Formula; Space group; Theory; Result
Ag3Au3Sn2; C2/m; DFT (r2SCAN); "average atomic basin volume of silver from Bader analysis 17.7 Å^3; average atomic basin volume of gold from Bader analysis 21.0 Å^3; average atomic basin volume of tin from Bader analysis 19.0 Å^3"
MnZrSnO6; P42nm; r²SCAN+U; "average atomic basin volume of manganese from Bader analysis 6.8 Å^3; average atomic basin volume of zirconium from Bader analysis 10.0 Å^3; average atomic basin volume of tin from Bader analysis 9.9 Å^3; average atomic basin volume of oxygen from Bader analysis 12.6 Å^3"
tetragonal LiPt6V; P4/mmm; DFT (r2SCAN); "average atomic basin volume of lithium from Bader analysis 3.0 Å^3; average atomic basin volume of vanadium from Bader analysis 8.8 Å^3; average atomic basin volume of platinum from Bader analysis 17.3 Å^3"
ScAuZnIn; F-43m; DFT (r2SCAN); "average atomic basin volume of scandium from Bader analysis 11.4 Å^3; average atomic basin volume of gold from Bader analysis 25.4 Å^3; average atomic basin volume of zinc from Bader analysis 17.9 Å^3; average atomic basin volume of indium from Bader analysis 19.4 Å^3"
tetragonal B2Rh2Y; I4/mmm; DFT (r2SCAN); "average atomic basin volume of yttrium from Bader analysis 14.3 Å^3; average atomic basin volume of rhodium from Bader analysis 16.4 Å^3; average atomic basin volume of boron from Bader analysis 10.8 Å^3"
hexagonal MnP2W; P63/mmc; DFT (r2SCAN); "average atomic basin volume of tungsten from Bader analysis 14.0 Å^3; average atomic basin volume of manganese from Bader analysis 9.7 Å^3; average atomic basin volume of phosphorus from Bader analysis 16.1 Å^3"
tetragonal HfScZr; I4mm; DFT (r2SCAN); "average atomic basin volume of scandium from Bader analysis 15.5 Å^3; average atomic basin volume of hafnium from Bader analysis 28.8 Å^3; average atomic basin volume of zirconium from Bader analysis 26.2 Å^3"
orthorhombic AcCuRaTe3; Cmcm; r²SCAN+rVV10; "average atomic basin volume of radium from Bader analysis 33.3 Å^3; average atomic basin volume of copper from Bader analysis 17.8 Å^3; average atomic basin volume of actinium from Bader analysis 26.4 Å^3; average atomic basin volume of tellurium from Bader analysis 45.8 Å^3"